Calculated properties

Q: What does TASK give for O vacancy with added S near the amorphous Al2O3/amorphous In3GaZn2O8 interface (distance from interface 1 into the amorphous Al2O3: 0.4 Å) (remark: one site in one model; one charge is only metastable; the glass itself may hold the carrier; the passivant doesn't stay bonded at the defect; includes a wider rearrangement of the stack; its depth differs with its charge; the same calculation in HSE06 missed its lab check)?
A: The transition level above valence band of amorphous In3GaZn2O8 (+5/+4) is -0.18 eV.

Task: estimate the HISS result for interstitial oxygen near the interface between amorphous HfO2 and the underlying amorphous In3GaZn2O8 (depth 0.5 Å in a-In3GaZn2O8 from interface 2, q = 0: 1 Hf, 1 O and 2 Zn neighbours, q = -2: 2 Hf and 1 Zn neighbours) (remark: one site in one model; includes a wider rearrangement of the stack; the defect moves or rebonds away from this site; the same calculation in HSE06 missed its lab check).
Answer: transition level above valence band of amorphous In3GaZn2O8 (0/-2) 2.12 eV